First-principles data

diamond cubic Si (space group Fd-3m), Zn_Si-Cr_i complex, charge 0, spin 2, about Cs symmetry, nucleus: Si with 4 Si at 2.33 to 2.36 Å, 4.86 Å from the atom with the most spin, mean of 2 alike
functional: HSE06
remark: the isotropic part lacks core polarization
smallest-magnitude principal value of the ²⁹Si hyperfine tensor: -5.68 MHz
middle principal silicon-29 HFC value by magnitude: -5.77 MHz
silicon-29 hyperfine interaction along the principal axis of strongest coupling: -6.29 MHz